Calculated properties

Formula; System; Theory; Remark; Result
Zn substituting for Hf near the a-HfO₂/a-InGa₃Zn₂O₈ interface; 5.6 Å into the amorphous HfO2 from interface 2, at a site bonded to 7 O; DFT-HSE06; "one site in one model; a metastable level; the glass itself may hold the carrier; includes a wider rearrangement of the stack; involves a charge at which the stack's own anions bond to each other; not converged with the cell's size; this method missed its lab check"; "thermodynamic charge-state transition energy (+1/0) measured from the valence band top of amorphous InGa₃Zn₂O₈ 0.53 eV; energy from the +1/0 transition level up to the amorphous InGa₃Zn₂O₈ CBM 2.33 eV; thermodynamic charge-state transition energy (+1/0) measured from the valence band top of amorphous HfO₂ 0.42 eV; energy from the +1/0 transition level up to the amorphous HfO₂ CBM 5.13 eV"
substitutional N on an O site with added H near the amorphous Al₂O₃/amorphous InGa₃Zn₂O₈ interface; 0.2 Å into the amorphous InGa3Zn2O8 from interface 1; DFT-HSE06; "one site in one model; the glass itself may hold the carrier; the passivant doesn't stay bonded at the defect; includes a wider rearrangement of the stack; an unsure charge correction; this method missed its lab check"; thermodynamic charge-state transition energy (+4/0) measured from the valence band top of amorphous InGa₃Zn₂O₈ 1.87 eV